| Crystal | Symmetry | Theory | Remark | Enthalpy of mixing ΔH_mix from the Cm end members CdHgSTe and CdSnSTe [meV atom⁻¹] |
|---|---|---|---|---|
| Cd₂SnHgS₂Te₂ | #8 | LDA | doubtful: the cell and its end members may not have kept one structure | 39.22 |